TiCoIrAl (#47) was studied in PBEsol, where its lowest optical phonon frequency at Γ (imaginary shown as negative) equals 141.1 cm⁻¹.